We ran r²SCAN+rVV10 on triclinic C₂₀H₁₈N₄O₁₂S₂ [P1̄] and found that its electrons per atom (filled shells, N 2p) is 3.5, its band centre from the valence band top (filled shells, N 2p) is -6.86 eV, its electrons per atom (filled shells, S 3p) is 1.5 and its band centre from the valence band top (filled shells, S 3p) is -6.99 eV.
We ran r2SCAN meta-GGA on trigonal BaRhAsO₆ [P312] and found that its energy of formation is -1.62 eV/atom.
We ran r2SCAN meta-GGA on monoclinic ordered ZnIn₀.₅Ga₁.₅ [C2/m] and found that its reflectance (450 nm) is 78 %, its reflectance (550 nm) is 79 %, its reflectance (633 nm) is 78 % and its reflectance (650 nm) is 77 %.
When hexagonal BaSr₂In₆ [P6/mmm] is calculated with r2SCAN meta-GGA, the width of hyperbolic range is 0.00 eV and the mean interband ε2 from 800 to 2500 nm is 16.
We ran r2SCAN meta-GGA on hexagonal LaNi₃Ga₂ [P6/mmm] and found that its resistivity times mean free path along worst axis is 29.3 ×10⁻¹⁶ Ω m².
When tetragonal CaMnFeAs₂ [I4̄m2] is calculated with r2SCAN meta-GGA, the resistivity times mean free path along worst axis is 477 ×10⁻¹⁶ Ω m².
When monoclinic K₂AcScTe₄ [P2/m] is calculated with r²SCAN+rVV10, the mean Bader charge (K) is 0.79 e, the mean Bader charge (Sc) is 1.74 e, the mean Bader charge (Ac) is 1.89 e and the mean Bader charge (Te) is -1.30 e.
We ran r2SCAN meta-GGA on BaRh6Si4 [P-6m2] and found that its mean Bader basin volume (Ba) is 20.6 Å³, its mean Bader basin volume (Rh) is 16.6 Å³ and its mean Bader basin volume (Si) is 11.4 Å³.